Calculated properties

TiN(100) with 3 F substituted for each N at 1.4 per nm², from the bare surface, recoil ejection of Ti from the surface, outward kick perpendicular to the surface on the Ti atom (4 Ti-N plus 1 Ti-F surface bonds, 2.04 Å below the top atom), 0.71 nm² supercell at 0 K, one trajectory after 9.235 eV recoil; r2SCAN molecular dynamics; peak retarding force on the recoiling titanium atom 3.44 eV/Å; height gained by the titanium atom at the force maximum 1.60 Å; emission angle with respect to the normal at the moment the titanium escapes the surface 27 deg; lateral KE of the ejected Ti as it comes clear 0.15 eV; total kinetic energy of the slab atoms at the moment the Ti comes clear 1.00 eV; greatest atomic displacement in the substrate at the instant the recoiling Ti escapes 0.25 Å